Simulation summary

When CaN₂Ta (R3̄m, #166) is calculated with TASK, the D(E) averaged from about 0.2 eV below to about 0.2 eV above EF is 0.298 states/eV per atom and the average Fermi velocity is 6.282 10⁵ m/s. We ran r²SCAN on zirconium incorporated on the tantalum sublattice (14-fold site) in SeTa₂ (P4/nmm, #129) (substituted fraction x = 1/16) and found that its D(E) averaged from about 0.4 eV below to about 0.4 eV above EF is 0.522 states/eV per atom. We ran PBEsol on AlAs₂In₃P₂ (Cmm2, #35) and found that its atomic volume is 25.3 A^3/atom. When a (100)-oriented surface of Fe₂Pt₃ (Fdd2, #43) (9.2 Å thin film) is calculated with HSE06, the net magnetic moment μ is 1.61 Bohr magnetons per atom. When lead incorporated on the antimony sublattice in Hf₆IrSb₂ (P31m, #157) (substituted fraction x = 1/6) is calculated with HSE12s, the D(E) averaged from about 0.4 eV below to about 0.4 eV above EF is 0.512 states/eV per atom. When manganese incorporated on the cobalt sublattice in CoCuGaO₄ (Imma, #74) (substituted fraction x = 1/4) is calculated with r²SCAN (remark: not the ground state; doubtful), the substitution energy E_sub is -1.79 eV. When a 2D form of Cl₆GaIn is calculated with HSEsol, the electron affinity (EA) is 3.40 eV. When AlPt₂Y (P6₃/mmc, #194) is calculated with PBEsol (remark: without LO-TO splitting), the highest-frequency Γ mode without LO–TO splitting is 305 cm^-1. We ran evGW0@r²SCAN on NbO₅Ta (C2, #5) and found that its calculated largest spacing between adjacent energy levels near the Fermi level is 4.391 eV and its calculated gap between the highest occupied and lowest unoccupied levels is 4.391 eV. We ran HSE03 on a neutral aluminum vacancy defect in AlRh₃Zn₂ (Cmmm, #65) (36-atom host supercell) and found that its D(E) averaged from about 0.4 eV below to about 0.4 eV above EF is 0.367 states/eV per atom. We ran MACE-MPA-0 (machine-learned potential) on BaGeLaSi (Cmc2₁, #36) and found that its incompressibility is 37 GPa. When a (112̄0)-oriented surface of MgN₂Ti (R3̄m, #166) (13.5 Å thin film) is calculated with HSE06, the electron affinity (EA) is 2.90 eV. When Ni₃TiZn₂ (P3̄m1, #164) is calculated with r²SCAN, the heat of formation is -0.34 eV per atom. We ran PBEsol on nitrogen incorporated on the oxygen sublattice (next to 1 Ir and 1 W) in IrNbO₉W (P3, #143) (substituted fraction x = 1/27) (remark: doubtful: the cell isn't fully relaxed) and found that its substitution energy E_sub is 3.21 eV. We ran r²SCAN on B₂K₄LiNaP₄ (Cm, #8) and found that its calculated E_gap is 2.12 eV. We ran HSE06 on Mo₂Ta₅ (R3̄m, #166) and found that its D(E) averaged from about 0.2 eV below to about 0.2 eV above EF is 0.771 states/eV per atom. We ran r²SCAN on a neutral N interstitial in Ti4VCrN6 (C2/m) (24-atom cell) (remark: doubtful) and found that its maximum spin magnetic moment on a single atom is 2.070 Bohr magnetons. We ran r²SCAN+D3(BJ)-ATM on Ga₂GeRh₂ (P3̄m1, #164) and found that its heat of formation is -0.51 eV per atom. When Ni₂PdSn₄ (P1̄, #2) is calculated with HSE06, the D(E) averaged from about 0.4 eV below to about 0.4 eV above EF is 0.304 states/eV per atom. When Ca2Ag4Zn3Al (C222) is calculated with WC (remark: doubtful), the D(E) averaged from about 0.4 eV below to about 0.4 eV above EF is 0.414 states/eV per atom. We ran revTPSS on GeSc₂SiTi₂ (Imma, #74) (remark: doubtful: it includes the strain energy of another functional's geometry) and found that its enthalpy of mixing ΔH_mix from the P4/nmm end members ScTiSi and ScTiGe is 0.277 meV/atom. When SrCaAg2O4 (P-1) is calculated with rSCAN, the effective mass of electrons is 0.36 m₀. We ran HSE12s on thallium incorporated on the aluminum sublattice (12-fold site) in epsilon-Al₈Fe₅ (substituted fraction x = 1/16) and found that its D(E) averaged from about 0.4 eV below to about 0.4 eV above EF is 0.275 states/eV per atom, its spin polarization near EF is -3.37 %, its net μ_spin per cell is 24.57 Bohr magnetons and its maximum spin magnetic moment on a single atom is 3.024 Bohr magnetons. When a (11-20) film of Pd2AsTe (about 8 Å thick) is calculated with PBEsol, the WF is 4.83 eV.